## ordered In₀.₅Al₀.₅N (No. 33), (010) surface plane, film 16.6 angstroms in thickness
DFT (r2SCAN) results
ionisation energy: 5.72 eV

## TiS₂I₂, Sb dopant on a S site (Sb_S) (site 1 of 2) in a sheet, substituted fraction x = 1/12
vdW-DF-C09 results
remark: doubtful
ionisation energy: 5.14 eV

## LaZrSbO₆ (No. 149), (112̄0) surface plane, film 10.8 angstroms in thickness
DFT (PBEsol) results
ionisation energy: 6.79 eV

## PbSnSSe (R-3m), (10-10) surface, 6.0 Å film
HISS results
ionisation energy: 5.34 eV

## NiWO4 (P21/c), (001) surface, 7.5 Å film
hybrid DFT (HSE06) results
remark: doubtful: the cell's symmetry or starting geometry may have kept it from a lower structure
ionisation energy: 7.86 eV

## SnAu2F8 (P-1), sheet, 2 layers
vdW-DF-cx results
ionisation energy: 8.90 eV

## KLiZnO₂ (No. 12), (110) surface plane, film 9.4 angstroms in thickness
HISS results
ionisation energy: 4.98 eV

## cesium tetrabromogallate (No. 62), (001) surface plane, film 10.0 angstroms in thickness
hybrid DFT (HSE06) results
ionisation energy: 7.93 eV

## AgIBr₂ (No. 12), (100) surface plane, film 11.0 angstroms in thickness
DFT (LDA) results
ionisation energy: 5.82 eV

## In₂AlN₃ (No. 119), (100) surface plane, film 10.1 angstroms in thickness
DFT (LDA) results
ionisation energy: 5.58 eV

## Rb₅H₃Cl₂ (No. 12), (100) surface plane, film 6.2 angstroms in thickness
DFT (r2SCAN) results
ionisation energy: 3.61 eV

## gallium(II) sulfide (No. 12), nanosheet, thickness 1 layer
MS1 results
ionisation energy: 6.11 eV
lab value: GaS (P63/mmc): ionisation energy 6.5 eV